Computed values

transition-state theory on ωB97M-V//r2SCAN+rVV10 predicts that the reaction O-H* + MoO2Cl2 → O-MoO2Cl* + HCl at a full inhibitor layer of pinacolborane (bound by HBpin + H* → BC6H12O2* + H2; 2.8 per nm²) on amorphous SiO2 surface with an OH density of 4.1 nm⁻² (1.45 nm² surface unit cell, gas-phase pressure of 10 Pa) (remark: not checked against measurements; one patch of a glass that a learned potential made; the reference layer relaxed to a lower form; the slab has a lower form; with estimated vibrations) has a lg(r_net / s⁻¹) per site, competing pathways excluded, T = 250 °C of -11.3, a lg(r_net / s⁻¹) per site, competing pathways excluded, T = 400 °C of -8.8 and a lg(r_net / s⁻¹) per site, competing pathways excluded, T = 550 °C of -7.2.

transition-state theory on rev-vdW-DF2//r2SCAN+rVV10 predicts that the reaction [C5H7O2]* + Ru(chd)(CO)3 → [C5H7O2]Ru(chd)(CO)2* + CO (Ru(chd)(CO)3 = tricarbonyl(1,3-cyclohexadiene)ruthenium) at a full inhibitor layer of acetylacetone (enol) (bound by Hacac + NH2* → C5H7O2* + NH3; 3.4 per nm²) on a-Si3N4 surface bearing 4.3 NH2 groups and 4.3 NH groups per nm² (1.16 nm² surface unit cell, gas-phase pressure of 10 Pa) (remark: not checked against measurements; its edge-sharing tetrahedra may be unusually reactive; no saddle was found; one patch of a glass that a learned potential made; the products lie above the transition state; the slab has a lower form; with estimated vibrations) has a lg(r_net / s⁻¹) per site, competing pathways excluded, T = 150 °C of -9.6, a lg(r_net / s⁻¹) per site, competing pathways excluded, T = 250 °C of -7.8 and a lg(r_net / s⁻¹) per site, competing pathways excluded, T = 350 °C of -6.6.

transition-state theory on optB88-vdW//r2SCAN+rVV10 predicts that the reaction HfCpCl3 → C5H4Cl3Hf* + H* (by C-H scission; HfCpCl3 = trichloro(cyclopentadienyl)hafnium) at a full inhibitor layer of acetic acid (bound by AcOH → C2H3O2* + ½ H2; 7.6 per nm²) on clean Ru(0001) (1.57 nm² surface unit cell, gas-phase pressure of 10 Pa) (remark: not checked against measurements; a surface atom is drawn up, over an unknown barrier; from a constrained structure, not a true saddle; the final products' energy is unknown; the inhibitors move aside, over an unknown barrier; with estimated vibrations) has a lg(r_net / s⁻¹) per site, competing pathways excluded, T = 150 °C of -68.7, a lg(r_net / s⁻¹) per site, competing pathways excluded, T = 250 °C of -56.0 and a lg(r_net / s⁻¹) per site, competing pathways excluded, T = 350 °C of -47.3.